DFT results

| formula | symmetry | theory | formation energy [eV per atom] |
|---|---|---|---|
| Mg3Pt2Ga3 | Cmcm | DFT (r2SCAN) | -0.61 |
| Ga2Pt2Ba | #70 | DFT (r2SCAN) | -0.90 |